Computed values

clean Si-Co-Si trilayer-terminated CoSi2(111), I atom (bonded to Ti) of intact adsorbed TiI4, 0.91 nm⁻² coverage | r²SCAN ΔSCF on r²SCAN+rVV10 geometries (remark: not checked against measurements; partly dissociated, with a bond stretched by over 18%; at best metastable, as a reacted form is lower) | core-level I 3d5/2 binding-energy shift (relative to I bonded to Ti in gaseous titanium tetraiodide, after adding the adsorbate-free surface's work function) -1.82 eV | initial-state part of the I 3d5/2 shift (relative to I bonded to Ti in gaseous titanium tetraiodide, after adding the adsorbate-free surface's work function) 0.00 eV | final-state (screening) part of the I 3d5/2 shift (relative to I bonded to Ti in gaseous titanium tetraiodide, after adding the adsorbate-free surface's work function) -1.82 eV
amorphous SiO2 with 2.1 OSiMe3 and 2.1 OH per nm², I atom (bonded to Hf; one of 4 alike) of intact adsorbed HfI4, coverage 0.69 per nm² | HSE06 ΔSCF on r²SCAN+rVV10 geometries (remark: not checked against measurements; one small patch, and a learned potential made the glass; the surface is metastable, as it has a lower form) | E_B(I 3d5/2) − E_B(I 3d5/2, I bonded to Hf in HfI4 gas) -2.52 eV